Computed values

We ran DFT-PBE on Sc2InAl3N6 (space group Amm2) (+2% biaxial strain in the (001) plane) and found that its energy relative to the unstrained structure is 7.519 meV atom⁻¹ and its average in-plane normal stress (+ tensile, − compressive) is 5.903 GPa.
When AlFe2BiO6 (space group R3, no. 146) is calculated with DFT-PBE, the electron effective mass m* is 1.72 m₀.
When YKSi2O6 (space group P4/mmm, no. 123) (at 4 GPa) is calculated with PET-OMat-S (machine-learned potential), the bulk modulus K is 229 GPa.
We ran DFT-PBEsol on Pt2GeSi (space group P2_1/m, no. 11) and found that its average volume per atom is 15.5 Å3/atom.
When Sn5MgO6 (space group P4mm, no. 99) (-1.5% (001) biaxial strain) is calculated with CHGNet 0.3.0+D3(BJ) (machine-learned potential), the average volume per atom is 16.4 Å3/atom.
When TaGe2Sb (space group R3m, no. 160) (+2% (0001) biaxial strain) is calculated with DFT-PBEsol, the average DOS within approximately ±0.2 eV of the Fermi level is 0.524 states/eV per atom, the average band velocity magnitude at EF is 3.713 10⁵ m/s, the energy relative to the unstrained structure is 5.887 meV atom⁻¹ and the average in-plane normal stress (+ tensile, − compressive) is 2.451 GPa.
When Mg3MnSeTe3 (space group Amm2, no. 38) (at 4 GPa) is calculated with MACE-MPA-0 (machine-learned potential), the average volume per atom is 29.6 Å3/atom.
When InBi (space group F-43m) is calculated with DFT-PBE, the bulk modulus K is 30 GPa.